Crystal, Space group, Theory, Result
Ta2PbS4, "R32, #155", r2SCAN+rVV10, volume 20.9 Å³/atom
MnZrGe, "I4/mmm, #139", r²SCAN, shear modulus 68 GPa; Young's modulus 169 GPa